Calculated properties

Formula & System & Method & Remark & Dopant segregation energy with respect to the film centre (negative if favourable) [eV per N] \\
\hline
a free-standing (101) film of 6 cation layers cut from tetragonal (P42/nmc) ZrO2 & indexed on a 3.6 × 3.6 × 5.2 Å cell, with 2 H2O taken up on each face, doped with 2 N for O and 1 O vacancy per 45 Å² cell, dopants in the second cation layer & r²SCAN+rVV10 & this method missed its lab check; includes a lasting rearrangement of the host & -0.371 \\